When C3H19NNa2O12P2 (space group P-1) is calculated with r2SCAN+rVV10, the hole effective mass along a direction 3° from [011] is 6.2 mₑ and the mh at 3° to the (100) plane normal is 21 mₑ.

When monoclinic C2H10Ce2F10N2 (space group C2/c) is calculated with r2SCAN+rVV10, the effective hole mass parallel to b is 14 mₑ, the effective hole mass along a direction 3° from the a axis is 14 mₑ and the hole effective mass mh* at 3° from the (001) normal is 19 mₑ.

When Na3Sr3Sb2P (space group P-62m) is calculated with r2SCAN+rVV10, the hole eff. mass (ab plane) is 1.8 mₑ and the hole mass parallel to the c-axis is 0.15 mₑ.

We ran DFT-r2SCAN on Th(SeO3)2 (space group P21/c) and found that its hole effective mass mh* at 14° from the (001) normal is 2.3 mₑ, its effective hole mass parallel to b is 2.8 mₑ and its effective hole mass along a direction 14° from the a axis is 12 mₑ.

When tetragonal Li2PbS4Si (space group I-42m) is calculated with DFT-r2SCAN, the hole eff. mass (ab plane) is 0.52 mₑ and the hole mass parallel to the c-axis is 0.84 mₑ.

We ran r2SCAN+rVV10 on Tl3Ho2ScS6 (space group C2/m) and found that its effective hole mass along the ab-plane normal is 0.19 mₑ, its hole effective mass along a is 0.65 mₑ and its effective hole mass parallel to b is 0.66 mₑ.

We ran DFT-r2SCAN on trigonal CoH6KMg (space group P312) and found that its hole eff. mass (ab plane) is 31 mₑ.

When rhombohedral C18H48GeSi4 (space group R3) is calculated with r2SCAN+rVV10, the hole eff. mass (ab plane) is 18 mₑ and the hole mass parallel to the c-axis is 12 mₑ.

We ran r2SCAN+U+rVV10 on monoclinic Cl8V3 (space group C2/m) and found that its effective hole mass parallel to b is 8.3 mₑ and its hole effective mass along a is 8.4 mₑ.

When monoclinic C16H14Cl2CuN4S2 (space group P2_1/c) is calculated with r2SCAN+rVV10, the effective hole mass parallel to b is 11 mₑ, the effective hole mass along a direction 15° from the a axis is 14 mₑ and the hole effective mass mh* at 15° from the (001) normal is 38 mₑ.

We ran r2SCAN+rVV10 on trigonal CsS6TaU (space group P312) and found that its hole eff. mass (ab plane) is 1.7 mₑ and its hole mass parallel to the c-axis is 1.6 mₑ.

We ran DFT-r2SCAN on rhombohedral Ge7P12Sr (space group R-3) and found that its hole eff. mass (ab plane) is 0.62 mₑ and its hole mass parallel to the c-axis is 0.59 mₑ.

We ran DFT-r2SCAN on triclinic CsF8HgPd2 (space group P-1) and found that its effective hole mass along a direction 3° from the a axis is 9.7 mₑ and its hole mass parallel to the c-axis is 15 mₑ.

We ran DFT-r2SCAN on SmEr3S6 (space group P21/m) and found that its hole effective mass along a direction 2° from [10−1] is 0.34 mₑ, its effective hole mass parallel to b is 1.6 mₑ and its hole effective mass along a direction 4° from [101] is 2.0 mₑ.

We ran r2SCAN+U on Sr2Fe2O5 (space group Pbcm) and found that its hole effective mass along a is 0.40 mₑ and its effective hole mass parallel to b is 0.63 mₑ.

We ran DFT-r2SCAN on rhombohedral KO24P6RbTi4 (space group R-3) and found that its hole eff. mass (ab plane) is 3.6 mₑ and its hole mass parallel to the c-axis is 14 mₑ.

When orthorhombic H4KLiN2 (space group Pnma) is calculated with r2SCAN+rVV10, the effective hole mass parallel to b is 0.85 mₑ and the hole mass parallel to the c-axis is 20 mₑ.

When orthorhombic Cu2MnSe4Si (space group Pmn2_1) is calculated with DFT-r2SCAN, the hole effective mass along a is 0.56 mₑ, the hole mass parallel to the c-axis is 2.4 mₑ and the effective hole mass parallel to b is 2.9 mₑ.

We ran DFT-r2SCAN on monoclinic Ag3O4V and found that its hole effective mass mh* at 28° from the (001) normal is 0.74 mₑ, its effective hole mass parallel to b is 2.5 mₑ and its effective hole mass along a direction 28° from the a axis is 3.0 mₑ.

We ran DFT-r2SCAN on monoclinic BaO6Se2Zn (space group P2_1/c) and found that its hole effective mass along a direction 15° from [101] is 3.0 mₑ, its hole effective mass along a direction 13° from [10−1] is 14 mₑ and its effective hole mass parallel to b is 17 mₑ.

We ran DFT-r2SCAN on orthorhombic AlNiS2 (space group I2_12_12_1) and found that its hole mass parallel to the c-axis is 0.91 mₑ, its effective hole mass parallel to b is 0.98 mₑ and its hole effective mass along a is 1.7 mₑ.

We ran r2SCAN+rVV10 on tetragonal AuCs2CuI6 (space group I4/mmm) and found that its hole eff. mass (ab plane) is 0.25 mₑ and its hole mass parallel to the c-axis is 2.7 mₑ.

We ran DFT-r2SCAN on monoclinic Ca2O8Zr3 (space group C2/m) and found that its effective hole mass along a direction 3° from the a axis is 1.7 mₑ, its effective hole mass parallel to b is 2.7 mₑ and its hole effective mass mh* at 3° from the (001) normal is 5.6 mₑ.

We ran DFT-r2SCAN on triclinic O8RhRuSr2 (space group P1) and found that its effective mass of holes at 5° to the b-axis is 11 mₑ.

We ran DFT-r2SCAN on rhombohedral CrH6Na3 (space group R-3) and found that its hole eff. mass (ab plane) is 32 mₑ and its hole mass parallel to the c-axis is 45 mₑ.

When trigonal Br6LiNaU (space group P-31c) is calculated with r2SCAN+U, the hole eff. mass (ab plane) is 8.9 mₑ and the hole mass parallel to the c-axis is 21 mₑ.

When rhombohedral AuFr3Rb2Sb2 (space group R-3m) is calculated with r2SCAN+rVV10, the hole eff. mass (ab plane) is 1.2 mₑ and the hole mass parallel to the c-axis is 1.0 mₑ.

When monoclinic CuO8Pd3 (space group C2/m) is calculated with r2SCAN+rVV10, the effective hole mass parallel to b is 1.4 mₑ, the hole effective mass mh* at 21° from the (001) normal is 1.6 mₑ and the effective mass of holes in the [10−1] direction is 7.2 mₑ.

We ran DFT-r2SCAN on rhombohedral C2LiO6Tl (space group R-3) and found that its hole eff. mass (ab plane) is 2.4 mₑ and its hole mass parallel to the c-axis is 35 mₑ.

When rhombohedral Ca3Na3O8Re (space group R-3m) is calculated with DFT-r2SCAN, the hole eff. mass (ab plane) is 1.8 mₑ and the hole mass parallel to the c-axis is 13 mₑ.

When PtAu2F8 (space group P-1) is calculated with r2SCAN+rVV10, the hole effective mass along a direction 11° from [01−1] is 4.9 mₑ and the effective hole mass along a direction 4° from the a axis is 5.7 mₑ.

We ran r2SCAN+rVV10 on orthorhombic CdCsGdTe3 (space group Cmcm) and found that its hole effective mass along a is 0.24 mₑ, its hole mass parallel to the c-axis is 1.3 mₑ and its effective hole mass parallel to b is 2.3 mₑ.